{"compound": "WRu4NiAl2", "space_group": "R-3m", "system": "-2.4% biaxial strain in the (10-10) plane", "method": "r²SCAN", "relative change in the (10-10) interplanar spacing [%]": 1.993}
{"compound": "Cs3K2AgSb2", "space_group": "R-3m", "system": "-3.6% biaxial strain parallel to (10-10)", "method": "HSE", "relative change in the (10-10) interplanar spacing [%]": 2.246}